Simulation summary

Compound & System & Theory & Remark & Eb,n (classical, CC diagram, q = 0 before capture) [eV] \\
\hline
β-trisilicon tetranitride & defect pair of an interstitial O atom and a Hf dopant on a Si site (O_i–Hf_Si), net spin moment: 0 μB for charge 0, 1 μB for charge -1 & DD-r²SCAN & a lower electronic state was found; one charge is never the lowest (negative U); the carrier changes its orbital on the way; one vibration describes it poorly; from an extrapolated curve; such barriers missed their lab check, and real ones can be far lower & 0.04 \\